Simulation summary

At the DFT-PBE level, Sn2InNbO6 (Amm2) shows an effective mass of electrons of 0.80 m_e.
At the AM05 level, orthorhombic SrBiCuS3 (#63) (remark: doubtful) shows an effective mass of electrons of 0.38 m_e.
According to DFT-PBE, monoclinic SiGeN2O (#9) (uniaxially strained by +1% along [100]) has an effective mass of electrons of 0.42 m_e.
At the DFT-PBE level, monoclinic ordered Hf0.25Zr0.75O2 (#12) shows an effective mass of electrons of 0.86 m_e.
At the DFT-PBE level, rhombohedral La4Y2O9 (#146) ((0001) biaxial strain, ε = +1%) shows an effective mass of electrons of 1.12 m_e.
According to DFT-PBE, triclinic ordered ZnSi0.25Ge0.75N2 (#1) (uniaxially strained by +2.4% along [010]) has an effective mass of electrons of 0.21 m_e.
According to DFT-PBEsol, hexagonal SiC (#187) (uniaxially strained by -2% along [1-100]) has an effective mass of electrons of 0.40 m_e. Experiment gives unstrained SiC (α, P63mc) an electron mass of 0.6 m_e (averaged effective mass).
According to DFT-PBEsol, HfSn3O8 (Pmmm) has an effective mass of electrons of 0.25 m_e.